Simulation summary

OH-covered a-SiO2 with 4.1 OH nm⁻², reaction O-H* + O-TiBr3* → (O)2TiBr2* + HBr (later ligand exchange; following O-H* + TiBr4 → O-TiBr3* + HBr; the grafted Ti is bonded to one O and one OH of the surface), 1.45 nm² cell by HSE06-D3(BJ)//r²SCAN+rVV10 (remark: r2SCAN+rVV10 missed its lab check on barriers; one patch of a glass that a learned potential made) => Ea 0.64 eV, energy barrier of the reverse surface reaction, from adsorbed products 0.44 eV
otherwise H-covered Ge(001)-2×1, reaction C2H5* → H* + C2H4(g) (β-hydride elimination; the group's β H atom goes to the Ge atom that bore the alkyl) at the two atoms of one dimer (Ge-C2H5 and Ge-H), 2.56 nm² cell by ωB97M-V//r²SCAN+rVV10 (remark: not checked against measurements; a lower path may exist; other bonds change too) => Ea 3.73 eV, energy barrier of the reverse surface reaction, from adsorbed products 1.13 eV
(0001)-oriented beta-Si3N4 with surface concentrations of 6.0 NH2/nm2 and 6.0 NH/nm2, reaction Ta-N-H* + AlMe3 → Ta-N-AlMe2* + CH4 (next cycle's ligand exchange; following N-H* + TaCl5 → N-TaCl4* + HCl and then N-TaCl4* + NH3 → N-TaCl3(NH2)* + HCl and then N-TaCl3(NH2)* + NH3 → N-TaCl2(NH2)2* + HCl and then N-TaCl2(NH2)2* + NH3 → N-TaCl(NH2)3* + HCl and then N-TaCl(NH2)3* + NH3 → N-Ta(NH2)4* + HCl; the grafted Ta is bonded to one NH of the surface), 1.50 nm² cell by rev-vdW-DF2//r²SCAN+rVV10 (remark: r2SCAN+rVV10 missed its lab check on barriers) => largest minimum-to-saddle energy rise 1.15 eV, E(TS) − E(separated reactants) -0.37 eV, reverse energy barrier from the product state before desorption 1.85 eV